Relaxed structures from a DFT study of W substituting for Ni at the (011) twin boundary in MnP-type NiSi

They can include metastable forms and reference structures, such as a clean host or a free molecule. Learned potentials proposed many of the starting structures, and made any amorphous part.

A bicrystal and its third vector (Ni79Si80W), relaxed in r2SCAN:
160
Lattice="5.111 6.4961 -0.002 -5.111 6.4961 -0.002 0 -0.0088 28.7998" pbc="T T T"
Ni 1.277 2.074 0.01
Ni -1.277 2.721 0.005
Ni -1.279 5.322 0.012
Ni -3.834 5.97 0.002
Ni 1.277 5.969 -0.002
Ni 1.278 8.57 0.004
Ni -1.28 9.216 -0.005
Si -0.4 7.248 0.947
Si 0.396 10.495 0.95
Si -0.401 0.747 0.956
Si 0.402 4.002 0.952
Si -2.85 5.528 1.964
Si 2.266 5.532 1.959
Si -2.263 8.779 1.96
Si 2.845 8.777 1.963
Ni -1.221 4.201 2.689
Ni -3.892 7.45 2.686
Ni 1.217 7.452 2.687
Ni -1.219 10.7 2.687
Ni 1.316 3.655 3.071
Ni -1.317 6.899 3.063
Ni 3.795 6.901 3.075
Ni 1.312 10.148 3.067
Si -0.346 2.336 3.846
Si 0.345 5.583 3.841
Si -0.351 8.828 3.842
Si 0.348 12.077 3.849
Si -2.196 3.987 4.792
Si 2.928 3.986 4.793
Si -2.919 7.235 4.789
Si 2.185 7.236 4.794
Ni 1.245 2.691 5.584
Ni -1.24 5.934 5.588
Ni 3.867 5.932 5.585
Ni 1.234 9.185 5.584
Ni -1.317 2.104 5.928
Ni -3.794 5.35 5.939
Ni 1.315 5.353 5.922
Ni -1.316 8.601 5.931
Si 0.361 0.804 6.691
Si -0.366 4.051 6.696
Si 0.357 7.297 6.711
Si -0.368 10.547 6.726
Si -2.184 5.686 7.68
Si 2.918 5.688 7.669
Si -2.902 8.936 7.668
Si 2.193 8.931 7.658
Ni 1.23 4.373 8.418
Ni 3.877 7.64 8.429
Ni 1.245 10.874 8.443
Ni -1.241 7.636 8.461
Ni -1.31 3.79 8.778
Ni -3.796 7.042 8.764
Ni 1.325 7.048 8.788
Ni -1.307 10.323 8.833
Si 0.367 2.481 9.588
Si -0.36 5.738 9.593
Si 0.376 8.987 9.574
Si -0.347 12.273 9.601
Si -2.881 4.115 10.52
Si 2.135 4.095 10.494
Si 2.937 7.333 10.539
Si -2.229 7.358 10.535
Ni -1.226 2.826 11.296
Ni 1.156 6.039 11.348
Ni -1.234 9.242 11.276
Ni -3.815 6.016 11.367
Ni 1.385 8.68 11.631
Ni 1.344 2.288 11.714
Ni -1.348 5.503 11.705
W 3.736 5.387 11.851
Si -0.261 0.974 12.414
Si -0.313 7.444 12.414
Si 0.455 10.548 12.447
Si 0.245 4.169 12.473
Si 2.939 9 13.434
Si -2.124 9.054 13.425
Si -2.931 5.729 13.497
Si 2.047 5.77 13.565
Ni 3.83 7.004 14.349
Ni 1.254 3.759 14.435
Ni -1.28 7.052 14.399
Ni -3.812 7.676 14.4
Ni -1.282 4.404 14.473
Ni 1.267 7.687 14.488
Ni 1.3 10.258 14.48
Ni -1.31 10.916 14.538
Si -0.408 2.448 15.358
Si 0.359 5.747 15.403
Si -0.417 8.99 15.39
Si 0.4 12.251 15.375
Si -2.845 4.199 16.427
Si 2.257 4.188 16.397
Si -2.266 7.434 16.376
Si 2.865 7.424 16.352
Ni 1.217 2.269 17.112
Ni -1.218 5.509 17.149
Ni 3.895 5.503 17.126
Ni 1.228 8.761 17.099
Ni -1.308 2.805 17.492
Ni -3.794 6.073 17.508
Ni 1.32 6.071 17.495
Ni -1.317 9.308 17.514
Si -0.35 0.882 18.269
Si 0.352 4.133 18.273
Si -0.341 7.385 18.272
Si 0.354 10.626 18.275
Si -2.191 5.735 19.235
Si 2.919 5.727 19.22
Si -2.929 8.979 19.218
Si 2.189 8.977 19.209
Ni -1.242 3.78 20.017
Ni -3.875 7.03 20.017
Ni 1.242 7.03 20.016
Ni -1.242 10.277 20.016
Ni 3.792 7.616 20.349
Ni 1.314 4.364 20.363
Ni -1.317 7.621 20.351
Ni 1.317 10.86 20.36
Si 0.36 2.416 21.133
Si -0.362 5.672 21.135
Si 0.365 8.914 21.132
Si -0.366 12.163 21.129
Si -2.194 4.031 22.099
Si 2.918 4.03 22.099
Si -2.916 7.278 22.095
Si 2.194 7.277 22.096
Ni -1.24 2.084 22.871
Ni -3.874 5.331 22.873
Ni 1.239 5.33 22.875
Ni -1.239 8.579 22.869
Ni 1.313 2.667 23.214
Ni -1.316 5.915 23.217
Ni 3.796 5.915 23.215
Ni 1.314 9.164 23.214
Si 0.365 0.718 24.01
Si -0.369 3.966 24.013
Si 0.366 7.214 24.01
Si -0.368 10.462 24.01
Si -2.902 5.56 24.959
Si 2.209 5.562 24.959
Si -2.209 8.809 24.954
Si 2.903 8.809 24.956
Ni 1.24 3.633 25.728
Ni -1.241 6.88 25.728
Ni 3.871 6.881 25.733
Ni 1.24 10.128 25.731
Ni -1.338 4.18 26.116
Ni -3.775 7.428 26.11
Ni 1.337 7.43 26.112
Ni -1.337 10.676 26.115
Si -0.287 2.262 26.845
Si 0.287 5.51 26.841
Si -0.289 8.756 26.839
Si 0.29 12.005 26.84
Si 2.152 3.979 27.849
Si -2.155 7.227 27.847
Si -2.955 3.981 27.853
Si 2.955 7.231 27.851
Ni 3.833 5.313 28.794

A bicrystal and its third vector (Ni39Si40W), relaxed in r2SCAN:
80
Lattice="5.111 0 0.0001 0 6.4961 0.0064 0.0006 0.0284 28.876" pbc="T T T"
Ni 1.277 2.075 0.003
Si 4.711 0.75 0.943
Si 0.396 4.001 0.943
Si 2.849 2.288 1.956
Si 2.259 5.536 1.952
Ni 1.217 0.963 2.683
Ni 3.89 4.21 2.685
Ni 3.794 0.408 3.061
Ni 1.312 3.659 3.06
Si 4.759 2.34 3.839
Si 0.347 5.589 3.84
Si 2.187 0.747 4.789
Si 2.919 3.994 4.786
Ni 1.237 2.698 5.577
Ni 3.868 5.942 5.577
Ni 3.794 2.114 5.925
Ni 1.315 5.362 5.924
Si 0.356 0.81 6.701
Si 4.74 4.063 6.708
Si 2.206 2.452 7.659
Si 2.925 5.703 7.674
Ni 3.875 1.154 8.448
Ni 1.233 4.39 8.418
Ni 1.321 0.564 8.777
Ni 3.808 3.83 8.806
Si 0.372 2.495 9.562
Si 4.769 5.769 9.64
Si 2.17 4.093 10.474
Si 2.943 0.817 10.56
Ni 3.901 2.783 11.27
Ni 1.22 6.025 11.4
Ni 1.393 2.207 11.619
W 3.721 5.378 11.916
Si 4.83 0.993 12.411
Si 0.481 4.067 12.48
Si 2.96 2.646 13.435
Si 2.062 5.842 13.652
Ni 3.833 0.618 14.385
Ni 1.287 1.283 14.529
Ni 1.276 3.835 14.555
Ni 3.801 4.49 14.62
Si 4.683 2.537 15.422
Si 0.358 5.839 15.464
Si 2.861 0.99 16.402
Si 2.261 4.263 16.496
Ni 1.225 2.329 17.16
Ni 3.896 5.565 17.215
Ni 3.802 2.863 17.563
Ni 1.322 6.142 17.567
Si 4.767 0.948 18.334
Si 0.359 4.192 18.338
Si 2.184 2.543 19.272
Si 2.919 5.795 19.297
Ni 1.24 0.597 20.083
Ni 3.87 3.842 20.08
Ni 3.793 1.189 20.411
Ni 1.316 4.425 20.428
Si 0.364 2.478 21.196
Si 4.747 5.734 21.195
Si 2.196 0.845 22.161
Si 2.919 4.095 22.163
Ni 3.873 2.148 22.933
Ni 1.238 5.394 22.938
Ni 1.314 2.732 23.277
Ni 3.796 5.978 23.279
Si 0.365 0.783 24.074
Si 4.743 4.03 24.076
Si 2.903 2.379 25.02
Si 2.21 5.627 25.023
Ni 3.87 0.451 25.798
Ni 1.24 3.699 25.795
Ni 1.338 0.999 26.174
Ni 3.774 4.245 26.18
Si 4.825 2.328 26.909
Si 0.289 5.576 26.904
Si 2.955 0.805 27.917
Si 2.153 4.053 27.917
Ni 3.832 2.747 28.863
Ni 3.831 5.351 28.873
Ni 1.276 5.995 28.861
